When an isolated neutral Na–S atom pair (lowest electronic state found, relative to the separate atoms) is calculated with scalar-relativistic PBE0 (remark: not checked against measurements), the interaction energy (0.9 Å apart) is 62.84 eV, the interaction energy (1 Å apart) is 41.46 eV, the interaction energy (1.1 Å apart) is 28.30 eV, the interaction energy (1.2 Å apart) is 19.74 eV, the interaction energy (1.3 Å apart) is 13.79 eV and the interaction energy (1.4 Å apart) is 9.370 eV.
When the aqueous oxidation of the Si-H bond of Si(OSiH3)(SiH3)2-H (a cluster model of silicon's native oxide) by peracetic acid (3 further explicit waters, etchant at 1 mol/L, multistep oxidation) is calculated with LC-ωPBE-D3(BJ)/SMD//B3LYP-D4 (remark: this method missed its lab check), the Gibbs energy barrier at 25 °C (largest rise from the reactants or any minimum reached first) is 117.9 kJ/mol and the log10 of the Eyring rate per bond in s⁻¹ (25 °C, 1 mol/L of etchant) is -7.9.
When an O atom (bonded to 3 In and 1 Zn; 3.13 Å from the defect) at an O vacancy (charge 0; the missing O was bonded to 2 In and 1 Ga; nearest metals Ga at 1.1 Å, In at 2.0 Å, In at 3.0 Å, Zn at 3.2 Å and In at 3.6 Å) in amorphous InGaZnO4 generated with a cooling rate of 270 K/ps is calculated with LAK on r2SCAN geometries (remark: such values missed their lab check; a learned potential made the glass; includes a lasting rearrangement of the glass), the quadrupole coupling C_Q of ¹⁷O is -2.66 MHz.
We ran r2SCAN-D4//ωB97X-D3(BJ) on the gas-phase dissociative ionization e⁻ + SrCp → Sr + Cp⁺ + 2 e⁻ (remark: not checked against measurements) and found that its thermochemical threshold energy at 0 K is 11.40 eV.
When the reaction CH3CC* + O* → CH2CC* + OH* on Cu(111) is calculated with rev-vdW-DF2 (remark: not checked against measurements), the reaction energy (each species adsorbed separately) is 0.11 eV.
When a substitutional indium impurity at the lead site (In_Pb) in rhombohedral O6 Pb2 Ti1 Zr1 [R3m, no. 160] (on the 3a site with 9 O neighbours at a mean 2.77 Å) is calculated with r2SCAN with HSE06 band edges (remark: this method missed its lab check on levels), the zero phonon line (hole capture at charge -1) is 1.98 eV, the relaxation energy (hole capture at charge -1) is 1.02 eV, the mean phonon energy (hole capture at charge -1) is 33 meV, the lower bound on the Huang Rhys factor (hole capture at charge -1) is 30.6, the classical barrier to nonradiative capture (hole capture at charge -1) is 0.23 eV and the emission width at 300 K (hole capture at charge -1) is 0.58 eV.
We ran HISS + one-dimensional multiphonon theory with HSE06 coupling on a substitutional arsenic impurity at the oxygen site (As_O) in monoclinic Ga2O3 (on the O site with 3 Ga neighbours at a mean 1.91 Å, net spin 1 μB at charge +2 and 0 μB at charge +1, in a metastable form at charge +1) (remark: one charge is never the lowest (negative U); other routes probably dominate; depends on where the coupling is taken; such values missed their lab check badly, and real capture can be far faster) and found that its direct multiphonon capture cross-section at 300 K (electron capture at charge +2) is 4.9e-19 cm².
When one Kr atom in amorphous HfO2 network (at one cell's lowest site, centred 1.94 Å from the nearest atom of the undisturbed glass, closest contact Kr to O 2.70 Å) is calculated with r2SCAN on r2SCAN+rVV10 geometries (remark: not checked against measurements; a learned potential made the glass; bonds of the glass change), the solution energy (from the free gas, negative if bound) is 2.66 eV.